Simulation summary

Crystal & Case & Theory & Remark & Shortest Ga–O bond length [Å] & Distance from Ga to its farthest bonded O neighbor [Å] \\
\hline
bare a-InGaZnO4 & surface Ga atom (bonded to 4 O; 1.2 Å below the surface's top heavy atom; one of 4 alike) & r²SCAN+rVV10 & one small patch, and a learned potential made the glass & 1.78 & 1.92 \\